Calculated properties

Crystal	System	Method	Remark	Result
Si$_{32}$C$_{16}$O$_{48}$H$_{32}$ supercell representing OSG (SiCOH) with one CH$_2$ bridge per three oxygen bridges	reaction Si-C + HCl → Si-Cl + H-C of one molecule with one Si-C bond, one typical bond, r = 1.86 Å, θ(Si–C–X) = 107°/110°/115°, nearest neighbors of attacked Si: 2 O and 2 C, of leaving C: 2 H and 2 Si	PBE0-D3(BJ) on r2SCAN+rVV10 geometries	the same calculation in r2SCAN+rVV10 missed its lab check on reaction energies; the glass is a bond-switching model	reaction energy (from the free gas and the empty glass, negative if favourable) 0.34 eV
Si0.5Ge0.5(100)-(2×1), with one H on each dimer atom	surface Si atom (bonded to 2 Si and Ge, and to O of the adsorbate; 1.4 Å below the adsorbate-free surface's top heavy atom) beside reacted O2 (inserted into a surface Si-Si bond), coverage 0.82 per nm²	r2SCAN+rVV10	one random arrangement of the alloy; other products may be lower	shortest bond length Si-Si 2.35 Å; longest bond length Si-Si 2.39 Å; bond length Si-Ge 2.39 Å; bond length Si-O (to the adsorbate) 1.69 Å